orthorhombic YMg3Ru (101) (Pnma), slab: large by the study of adsorption in BEEF-vdW (on RPBE's structures) → spread of the adsorption energy of OH over BEEF-vdW's ensemble 0.32 eV
tetragonal BaAg2Sn2 (I4/mmm), neutral barium vacancy, Ba-rich limit by r²SCAN → defect formation energy 3.96 eV
tetragonal Mn3Ge5 (P-4n2) by r²SCAN → energy of the cheapest swap of two unlike atoms 1.68 eV
ZrPt2Cu (P4/mmm), (100) surface by r²SCAN → surface energy 1.57 J/m2